DFT results

formula & space group & functional & remark & magnetization M [Bohr magnetons per atom] & experiment \\
\hline
rhombohedral intermetallic LuCo$_3$ & R-3m, No. 166 & r2SCAN+rVV10 & - & 1.1 & - \\
orthorhombic B2 Ni3 O6 & Pnnm, No. 58 & r2SCAN+rVV10 & in its own antiferromagnetic order & 0.0 & - \\
δ-MoN & P6$_3$mc, No. 186 & B3LYP & - & 0.0 & - \\
Mn3Al2Si3O12 & Ia-3d & vdW-DF3-opt2 & in its own antiferromagnetic order & 0.0 & - \\
cubic Nd$_3$Te$_4$ (neodymium telluride) & I-43d, No. 220 & vdW-DF3-opt2 & 4f moments left out & 0.0 & - \\
TaV$_2$ Laves phase & Fd-3m, No. 227 & revPBE & - & 0.0 & - \\
rhombohedral intermetallic YFe$_3$ & R-3m, No. 166 & BEEF-vdW & - & 1.5 & saturation moment per atom 1.25 μB \\
orthorhombic Ba3 Gd2 P4 S16 & Pbcn, No. 60 & vdW-DF3-opt2 & in its own antiferromagnetic order & 0.0 & - \\
cubic GaMo$_4$S$_8$ (gallium molybdenum sulfide) & F-43m, No. 216 & AM05 & - & 0.1 & - \\
rock-salt VN & Fm-3m, No. 225 & revPBE+D3 & - & 0.0 & - \\
C15 NbCr2 & Fd-3m & B3LYP & - & 0.0 & - \\
tetragonal EuIr$_2$Si$_2$ (europium iridium silicide) & I4/mmm, No. 139 & r²SCAN & - & 1.4 & - \\
hexagonal close-packed Y & - & revTPSS & - & 0.0 & - \\
TiRh & P4/mmm & BEEF-vdW & - & 0.0 & - \\
Th2S3 & Pnma & optB86b-vdW & - & 0.0 & - \\
Zr2Ga & I4/mcm & r2SCAN-L & - & 0.0 & - \\
cubic CeB$_6$ (cerium boride) & Pm-3m, No. 221 & vdW-DF-cx & - & 0.1 & - \\
2-MnP$_4$ & - & MS2 & - & 0.0 & - \\
tetragonal intermetallic CeRhIn$_5$ & P4/mmm, No. 123 & r2SCANh & in its own antiferromagnetic order & 0.0 & - \\
C15 HfCo2 & Fd-3m & revTPSS & - & 0.5 & - \\
tetragonal Cr$_5$B$_3$ (chromium boride) & I4/mcm, No. 140 & LDA & - & 0.0 & - \\
orthorhombic Rh$_2$Si (rhodium silicide) & Pnma, No. 62 & PBE+D3 & - & 0.0 & - \\
B2 YRh & Pm-3m, No. 221 & r2SCAN+D4 & - & 0.0 & - \\
mullite-type BiMn$_2$O$_5$ & - & rev-vdW-DF2 & in its own antiferromagnetic order & 0.0 & - \\
spinel CoCr$_2$O$_4$ & - & optB86b-vdW & - & 0.0 & saturation moment per atom 0.0257 μB (spinel, 4 K) \\
ZnCr2O4 & Fd-3m & vdW-DF-cx & in its own antiferromagnetic order & 0.0 & - \\
orthorhombic LuFeO$_3$ & - & revPBE+D3 & in its own antiferromagnetic order & 0.0 & saturation moment per atom 0.0108 μB (orthoferrite, in a saturating field, weak ferromagnetic moment of canted antiferromagnet) \\
tetragonal GdC$_2$ (gadolinium carbide) & I4/mmm, No. 139 & r2SCAN0 & in its own antiferromagnetic order & 0.0 & - \\
pseudo-hollandite TlCr$_5$Se$_8$ & - & LDA & in its own antiferromagnetic order & 0.0 & - \\
monoclinic W$_{18}$O$_{49}$ (tungsten oxide) & P2/m, No. 10 & PBE & - & 0.0 & - \\
Pd2MnSn & Fm-3m & rVV10 & - & 1.0 & saturation moment per atom 1.05 μB \\
face-centered cubic Pd & - & HSE06 & - & 0.5 & - \\